Calculated properties

Formula; Symmetry; System; Method; Remark; Result
bare GaN(10-10); -; "band of the Ga-N stretch of N bonded to three Ga and Hf (mixed with the symmetric Hf-N stretch of N bonded to three Ga and Hf; the higher in wavenumber of 2 such; one mode per cell) at the reacting site after the step HfCl4 → HfCl3* + Cl*, 1.0 nm² cell"; r2SCAN+rVV10; the product may have lower forms; harmonic frequency 525 cm-1
β-Si3N4(0001) surface terminated with 6.0 NH2 and 6.0 NH per nm²; -; band of the antisymmetric N-H stretch of weakly hydrogen-bonded NH2 bonded to Si (2 modes per cell) at the reacting site after the step Ru(dmbd)(CO)3 → Ru(dmbd)(CO)2* + CO (dmbd = 2,3-dimethylbutadiene), 1.5 nm² cell; GGA-PBEsol; "such values missed their lab check in r2SCAN+rVV10; the product may have lower forms"; intensity-weighted mean harmonic frequency 3519 cm-1
Ru(0001) with hcp-site O at one-quarter-monolayer coverage in a (2×2) arrangement; -; "band of the bend of CH bonded to two C and Pt (mixed with the C-C stretch of CH bonded to two C and Pt; the highest in wavenumber of 7 such; one mode per cell) at the reacting site after the step Pt(MeCp)Me3 → Pt(MeCp)Me2* + Me*, 1.0 nm² cell"; GGA-PBEsol; "such values missed their lab check in r2SCAN+rVV10; the product may have lower forms"; harmonic frequency 1369 cm-1
SiO2(101) (α-cristobalite, 4.9 single silanols/nm²); -; band of the antisymmetric Hf-Cl stretch of Cl bonded to Hf (one mode per cell) at the reacting site after the step Ta-O-H* + HfCl4 → Ta-O-HfCl3* + HCl (earlier: TaCl5 binds at O-H and loses Cl as HCl, then H2O replaces the grafted group's Cl with OH, releasing HCl (four times)), 1.6 nm² cell; r2SCAN+rVV10; "such values missed their lab check in r2SCAN+rVV10; the product may have lower forms; less sure, as it couples to atoms that were held"; "harmonic frequency 331 cm-1; harmonic vibrational frequency upon H-to-D isotopic substitution 327 cm-1"
polar orthorhombic HfO2; Pca21, no. 29; pair made of Hf-site Zr and Hf-site Si, charge -1, C1 symmetry, local vibrational mode: the only one, mainly a stretch of O-Si; PBEsol at r2SCAN's lattice; "its lab check passed, but had no case like this; may lie within the host's longitudinal optical band"; harmonic vibrational frequency 774 cm-1
(10-10) face of AlN whose topmost Al atoms each carry one NH2 and whose topmost N atoms each carry one H; -; "band of the Hf-N stretch of N bonded to two C and Hf (mixed with the rock of CH3 bonded to N; 2 modes per cell) at the reacting site after the step N-H* + Hf(NMe2)4 → N-Hf(NMe2)3* + HNMe2, 0.9 nm² cell"; rev-vdW-DF2; the product may have lower forms; intensity-weighted mean harmonic frequency 517 cm-1
adsorbate-free Mo(110); -; "band of the antisymmetric deformation of CH3 bonded to Mo and Si (mixed with the umbrella of CH3 bonded to Mo and Si; the lower in wavenumber of 2 such; 2 modes per cell) at the reacting site before the step F* + SiMe3* → SiMe3F (earlier: SiMe3F dissociates at its bond to F), 1.1 nm² cell"; GGA-PBEsol; such values missed their lab check in r2SCAN+rVV10; intensity-weighted mean harmonic frequency 1221 cm-1
adsorbate-free Rh(111); -; "band of the wag of NH2 bonded to N and Rh (mixed with the bend of NH bonded to N and two Rh; one mode per cell) at the reacting site after the step N2H4 → NHNH2* + H* (N2H4 dissociates at a bond to H), 1.0 nm² cell"; rev-vdW-DF2; "such values missed their lab check in r2SCAN+rVV10; the product may have lower forms"; harmonic frequency 1018 cm-1
otherwise H-covered Si(110); -; band of the antisymmetric Ge-H stretch of GeH3 bonded to Si (2 modes per cell) at the reacting site after the step Ge2H6(g) → GeH3* + GeH3* (at two top atoms that face each other across a trough (bare Si and bare Si)), 1.3 nm² cell; r2SCAN+rVV10; the product may have lower forms; "intensity-weighted mean harmonic frequency 2169 cm-1; Morse estimate of the anharmonic vibrational wave number 2092 cm-1; harmonic vibrational frequency upon H-to-D isotopic substitution 1547 cm-1"
sapphire (Al2O3); -; pair made of O-site N and O-site C, charge +1, C1 symmetry, local vibrational mode: the only one, mainly a stretch of N-C; RPBE at r2SCAN's lattice; "its lab check passed, but had no case like this; the ground state's spin is unsure"; harmonic vibrational frequency 1205 cm-1
clean h-La2O3(0001) surface; -; band of the antisymmetric La-O stretch of O bonded to three La and Si (2 modes per cell) at the reacting site after the step SiMe3(NMe2) → SiMe3* + NMe2*, 1.2 nm² cell; rev-vdW-DF2; "such values missed their lab check in r2SCAN+rVV10; the product may have lower forms; less sure, as it couples to atoms that were held"; intensity-weighted mean harmonic frequency 336 cm-1
2H-WSe2; P63/mmc; Cl on Se's site next to interstitial H, 2H polytype, at the measured lattice, charge 0, Cs symmetry, local vibrational mode: the 3rd highest of 3, a bend or wag of H across its bonds to W and Cl; RPBE; -; harmonic vibrational frequency 595 cm-1
Ir(111), with a quarter layer of O in fcc hollows (2×2); -; band of the C-C stretch of CH2 bonded to C and Ir (one mode per cell) at the reacting site after the step Ru(EtCp)2 → C14H17Ru* + H* (Ru(EtCp)2 dissociates at a C-H bond of an ethyl's CH3), 1.0 nm² cell; rev-vdW-DF2; "such values missed their lab check in r2SCAN+rVV10; the product may have lower forms"; harmonic frequency 984 cm-1
zinc-blende GaAs; F-43m; S on As's site next to interstitial H, charge 0, C3v symmetry, local vibrational mode: the 2nd highest of 4, a bend or wag of H across its bond to Ga, 2-fold degenerate; PBEsol at r2SCAN's lattice; -; harmonic frequency calculated in the 64-atom host supercell with one k-point 741 cm-1
Ge; -; pair made of a F interstitial defect and a F interstitial defect, at the measured lattice, charge 0, C2h symmetry, local vibrational mode: the highest of 4, shared by the defect's F and F; r2SCAN meta-GGA; the cell may be too small; "harmonic vibrational frequency 435 cm-1; harmonic frequency calculated in the 64-atom host supercell with one k-point 441 cm-1"
(001) facet of monoclinic ZrO2 hydroxylated to 7.5 bridging OH sites per nm²; -; "band of the rock of CH3 bonded to Si (mixed with the antisymmetric Si-C stretch of CH3 bonded to Si; the 2nd highest in wavenumber of 3 such; 2 modes per cell) at the reacting site after the step O-H* + SiMe3(NMe2) → O-SiMe3* + HNMe2, 1.1 nm² cell"; r2SCAN+rVV10; "such values missed their lab check in r2SCAN+rVV10; the product may have lower forms"; "intensity-weighted mean harmonic frequency 763 cm-1; harmonic vibrational frequency upon H-to-D isotopic substitution 621 cm-1"
ZnSe (zinc selenide); -; Se-site N, charge -1, Td symmetry, local vibrational mode: the only one, 3-fold degenerate; HSE06 at r2SCAN's lattice; -; harmonic frequency calculated in the 64-atom host supercell with one k-point 553 cm-1
hexagonal GeO2; -; pair made of a H interstitial defect and O-site N, charge +1, C1 symmetry, local vibrational mode: the 3rd highest of 3, an asymmetric Ge-N-Ge stretch, in a phonon gap; r2SCAN meta-GGA; its lab check passed, but had no case like this; "harmonic vibrational frequency 666 cm-1; localised-mode wavenumber in the harmonic approximation for ¹⁵N rather than ¹⁴N on the defect's N site 649 cm-1"